Within DFT (PBEsol), orthorhombic In3Au [Immm, No. 71] is found to have a DOS near EF (about ±0.2 eV) of 0.392 states/eV per atom.
trigonal WVS2Se2 [P3m1, No. 156] (on the lattice of TaWS2Se2) was studied in PBE+D3(BJ), where its DOS near EF (about ±0.2 eV) equals 0.266 states/eV per atom, its electron spin polarization in an energy window around EF equals -49.41 % and its maximum atom-resolved spin moment equals 0.785 Bohr magnetons.
Within DFT (PBE), MnFe4 [I4/mmm] (-1% biaxial strain in the (001) plane) (remark: doubtful) is found to have a DOS near EF (about ±0.2 eV) of 0.916 states/eV per atom, an electron spin polarization in an energy window around EF of 10.41 %, a maximum atom-resolved spin moment of 2.323 Bohr magnetons, a strain energy per atom of 2.164 meV per atom and an average of the two in-plane principal stresses (tension taken as positive) of -3.737 GPa.
D03-ordered AlFe3 was studied in SCAN, where its DOS near EF (about ±0.2 eV) equals 0.994 states/eV per atom, its average band velocity magnitude at EF equals 2.869 10⁵ m/s, its electron spin polarization in an energy window around EF equals -64.39 % and its maximum atom-resolved spin moment equals 2.537 Bohr magnetons. As measured, it has an ordered moment of 1.46 μB (D03, for Fe, Fe1 site).
Within DFT (PBE), FeNi2Ge [P4/mmm] (remark: not the ground state) is found to have a DOS near EF (about ±0.2 eV) of 0.755 states/eV per atom, an average band velocity magnitude at EF of 2.207 10⁵ m/s, an electron spin polarization in an energy window around EF of -51.34 % and a maximum atom-resolved spin moment of 2.196 Bohr magnetons.
Within WC, cubic Rb [Im-3m, No. 229] (+3% uniaxial strain along [001]) is found to have a DOS near EF (about ±0.2 eV) of 0.885 states/eV per atom and an average band velocity magnitude at EF of 7.313 10⁵ m/s.
rhombohedral TiZrHfSe6 [R3, No. 146] was studied in DFT-LDA (remark: doubtful), where its DOS near EF (about ±0.2 eV) equals 0.177 states/eV per atom.
Within DFT-LDA, orthorhombic MoMnO4 [Cmmm, No. 65] (+1% biaxial strain in the (010) plane) is found to have a DOS near EF (about ±0.2 eV) of 0.518 states/eV per atom, an electron spin polarization in an energy window around EF of -47.34 %, a maximum atom-resolved spin moment of 2.161 Bohr magnetons and an average of the two in-plane principal stresses (tension taken as positive) of 6.525 GPa.
orthorhombic Mo2TiSi6 [C222, No. 21] (+4.5% shear strain between [010] and [001]) was studied in DFT-LDA, where its DOS near EF (about ±0.2 eV) equals 0.376 states/eV per atom, its strain energy per atom equals 12.75 meV per atom and its shear stress equals 6.816 GPa.
rhombohedral Ti2CSi [R-3m, No. 166] (-1.6% biaxial strain in the (0001) plane) was studied in DFT (PBEsol), where its DOS near EF (about ±0.2 eV) equals 0.456 states/eV per atom, its average band velocity magnitude at EF equals 4.044 10⁵ m/s, its strain energy per atom equals 7.827 meV per atom and its average of the two in-plane principal stresses (tension taken as positive) equals -5.456 GPa.
Within r²SCAN+rVV10, Ta2AsP [Imm2] (-0.5% uniaxial strain along [010]) is found to have a DOS near EF (about ±0.2 eV) of 0.125 states/eV per atom.
tetragonal SnAl2SrO6 [P4/mmm, No. 123] was studied in DFT (PBE), where its DOS near EF (about ±0.2 eV) equals 0.222 states/eV per atom.
Within DFT-LDA, TaWCo4 [F-43m] (no spin) is found to have a DOS near EF (about ±0.2 eV) of 1.728 states/eV per atom.
Within r2SCAN meta-GGA, Pd [Fm-3m] (at 1.5 GPa) is found to have a DOS near EF (about ±0.2 eV) of 2.055 states/eV per atom, an average band velocity magnitude at EF of 2.948 10⁵ m/s and a melting point of 1631 K. As measured, Pd (cubic, Fm-3m) at ambient pressure has a melting point of 1827 K.
Within DFT (PBEsol), trigonal In2NP [P3m1, No. 156] (+1.6% biaxial strain in the (10-10) plane) is found to have a DOS near EF (about ±0.2 eV) of 0.131 states/eV per atom, a strain energy per atom of 4.405 meV per atom and an average of the two in-plane principal stresses (tension taken as positive) of 2.261 GPa.
Within DFT (PBEsol), hexagonal PdTe is found to have a DOS near EF (about ±0.2 eV) of 0.488 states/eV per atom, an average band velocity magnitude at EF of 6.031 10⁵ m/s, an intraband plasma frequency ωp (isotropic average) of 5.932 eV, a free-carrier plasma energy in the ab plane of 5.440 eV, a c-axis unscreened plasma energy of 6.811 eV and an orientation-averaged ρλ product of 9.425 10⁻¹⁶ Ω m².